Calculations on Nb2RuB2 (P4/mnc) with HSE06 yield a calculated band gap of 0.00 eV.

With HSE06, we obtain for Ni2ZnO3 (P-3m1) a calculated band gap of 3.75 eV.

Calculations on ZrCu3O4 (C2/m) with r2SCAN+U yield a calculated band gap of 1.13 eV.

With HSE06, we obtain for chalcopyrite copper aluminum diselenide a calculated band gap of 2.28 eV. Experiment gives it a band gap of 2.65 eV (chalcopyrite, 110 K, direct).